Computed values

Q: What does r²SCAN give for the neutral point defect V<sub>Ga</sub> (site 5 of 5) in Ga<sub>5</sub>N<sub>4</sub>As [R3m] (30-atom cell, from the pure elements) (remark: doubtful)?
A: The formation energy is 3.82 eV.

Task: estimate the r2SCAN+D3(BJ)-ATM+SOC result for a 2D sheet of InS [R-3m] (3 layers).
Answer: cleavage energy 0.23 J/m2

Q: What does GGA-PBEsol give for the neutral point defect V<sub>O</sub> in KCrO<sub>2</sub> [P6<sub>3</sub>/mmc] (32-atom cell) (remark: not the ground state)?
A: The mean outward shift of the defect site's first shell of neighbours is -0.001 Å and the largest shift of a host atom is 0.034 Å.

Task: estimate the r²SCAN result for the (001) surface of MgB2C2 [Pnnm] (8.3 Å film).
Answer: computed smallest direct gap 1.732 eV

Task: estimate the GGA-PBEsol result for a Ti<sub>5</sub>CN<sub>4</sub>(001) slab [I4/mmm] (10.6 Å film).
Answer: surface energy 1.60 J/m2

Task: estimate the r2SCAN+D4 result for the (010) surface of CdZn3S2Se2 [Cm] (4.0 Å film).
Answer: computed band gap 2.86 eV

Q: What does v2-sregTM give for MnAgIn<sub>2</sub>Se<sub>2</sub>S<sub>2</sub> [Fmm2]?
A: The density of states within about 0.4 eV of the Fermi level is 0.300 states/eV per atom, the spin polarisation near the Fermi level is -46.15 % and the largest spin moment on one atom is 4.019 μB.

Q: What does r²SCAN give for the point defect Sb<sub>Sn</sub> in ordered Sn<sub>0.125</sub>Ge<sub>0.625</sub>Si<sub>0.25</sub> [I-4] (1 in 5)?
A: The lattice constant a is 5.743 Å, the lattice constant c is 11.41 Å, the mean distance from the doped site to its 4 nearest neighbours is 2.659 Å and the change in volume per atom is 0.759 %.